Simulation summary

At the optB86b-vdW level, SnP2Se6 (R3) shows a volumetric mass density of 4.69 g/cm^3 and a formation energy ΔE_cp relative to the most competing phases of 4 meV/atom.
At the r2SCAN level, monoclinic LiAlF4 (lithium tetrafluoroaluminate) (P2/c) shows a volumetric mass density of 3.15 g/cm^3, a formation energy ΔE_cp relative to the most competing phases of 22 meV/atom and an atomization energy per atom of 5.08 eV/atom.
According to r2SCAN+rVV10, orthorhombic WO2Cl2 (tungsten dichloride dioxide) (Fmm2) (spin-unpolarized) has a volumetric mass density of 4.62 g/cm^3 and an atomization energy per atom of 5.16 eV/atom. Experimentally, WO2Cl2 (orthorhombic) has a density of 4.67 g/cm³ (298 K).
According to r2SCAN+rVV10, Eu3BrCl5 (P3m1) has a volumetric mass density of 4.67 g/cm^3, a formation energy ΔE_cp relative to the most competing phases of 44 meV/atom and an atomization energy per atom of 4.41 eV/atom.
At the r2SCAN level, monoclinic RbAu2TaSe4 (P2) shows a volumetric mass density of 6.35 g/cm^3 and an atomization energy per atom of 3.93 eV/atom.
According to r2SCAN, cubic Mn4Ir7Ge6 (Im-3m) has a volumetric mass density of 12.80 g/cm^3, a formation energy ΔE_cp relative to the most competing phases of 43 meV/atom, an atomization energy per atom of 5.42 eV/atom and an electronic density of states at the Fermi level N(E_F) of 0.32 per eV per atom.
At the r2SCAN+rVV10 level, SrYbSi2P4 (C2) shows a volumetric mass density of 4.20 g/cm^3 and an atomization energy per atom of 4.30 eV/atom.
At the r2SCAN+D4 level, monoclinic CdGeI4 (C2/m) shows a volumetric mass density of 5.25 g/cm^3 and a formation energy ΔE_cp relative to the most competing phases of 5 meV/atom.